Computed values

| compound | space group | case | method | E$_{vac}$ − E$_{VBM}$ [eV] |
|---|---|---|---|---|
| Ca3Al2As4 | C2/c | (10-1) surface, ending in Al over CaAs, from the bulk band edges | HSE | 4.2 |
| Cd$_4$OS$_3$ | Pmn2$_1$, orthorhombic | (010) surface, top layer Cd, then S, from the bulk band edges | r²SCAN | 6.1 |
| orthorhombic AgAlO$_2$ | - | (110) surface, top layer Ag, then Ag and O, from the bulk band edges | r²SCAN | 5.6 |
| Ba2RuH6 | Fm-3m | (331) surface, ending in 2 H over BaH, from the bulk band edges | r²SCAN | 3.5 |
| BaMn$_2$O$_3$ | Immm, orthorhombic | (001) surface, top layer Mn, then O, from the bulk band edges | HSE | 4.2 |
| Al4C2SeS | I-4 | (101) surface, ending in half a plane of Se over Al, from the bulk band edges | r²SCAN | 6.1 |
| tetragonal scheelite BiVO$_4$ | - | (001) surface, top layer 2 O, then BiV, from the bulk band edges | HSE | 7.9 |
| MgCd3Te4 | I-42m | (110) surface, ending in Cd2Te2 over MgCdTe2, from the bulk band edges | r2SCAN+rVV10 | 5.8 |
| TiSn$_3$O$_8$ | Immm, orthorhombic | (010) surface, top layer 2 O, then TiSn$_3$O$_4$, from the bulk band edges | HSE | 9.0 |
| La$_4$Ge$_3$S$_{12}$ | R3c, rhombohedral | (11$\bar{2}$0) surface, top layer S (out of LaS$_2$), then LaS (out of LaS$_2$) and GeS, from the bulk band edges | r²SCAN | 6.4 |
| half-Heusler YPdBi | F-43m | (100) surface, ending in half a plane of Pd over YBi, from the bulk band edges | r²SCAN | 3.6 |
| Sr$_2$Ca$_2$SbAsO | I4mm, tetragonal | (110) surface, top layer half a layer of Ca, then Sr$_2$SbAsO, from the bulk band edges | r2SCAN+rVV10 | 2.7 |
| LiNbO2 | P63/mmc | (10-11) surface, ending in half a plane of Li over Nb, from the bulk band edges | r²SCAN | 3.6 |
| CsHg$_5$Cl$_{11}$ | C2/m, monoclinic | (110) surface, top layer Cl (out of HgCl), then Hg, from the bulk band edges | r2SCAN+rVV10 | 7.8 |
| Pd2OCl2 | I41/amd | (112) surface, ending in Cl over half a plane of Pd and PdO, from the bulk band edges | HSE | 6.5 |
| Ca$_2$Pt$_3$O$_8$ | R$\bar{3}$m, rhombohedral | (0001) surface, top layer Ca, then 3 O, from the bulk band edges | r²SCAN | 3.1 |
| AgMnPO$_4$ | P$\bar{1}$, triclinic | (010) surface, top layer Ag, then O (out of AgO), Ag (out of AgO) and PO, from the bulk band edges | HSE | 6.2 |
| Nb2Ru3Ge2 | R3m | (10-14) surface, ending in half a plane of Ru over NbGe, from the bulk band edges | r²SCAN | 4.2 |
| Rb3MnH5 (101) | No. 140 | half a layer of H termination above H and Rb, from the bulk band edges | r²SCAN | 4.4 |
| Cs$_3$AlGe$_2$O$_7$ | C2/c, monoclinic | (010) surface, top layer 2 Cs, then O, from the bulk band edges | HSE | 5.3 |
| CaZnSbF | P4/nmm, tetragonal | (100) surface, top layer CaZnSbF, then CaZnSbF, from the bulk band edges | r²SCAN | 3.6 |
| H-type La$_2$Si$_2$O$_7$ | P$\bar{1}$, triclinic | (001) surface, top layer O, then O and LaO$_2$, from the bulk band edges | HSE | 6.9 |
| MgH$_2$Se$_2$O$_8$ | P2$_1$/c, monoclinic | (011) surface, top layer O (out of HO), then half a layer of O, Se, H, H (out of HO) and 2 O, from the bulk band edges | HSE | 9.9 |
| BiCuPdS3 | P212121 | (010) surface, ending in BiCuPdS3 over BiCuPdS3, pattern: 2 of 2 that end so, from the bulk band edges | r²SCAN | 5.3 |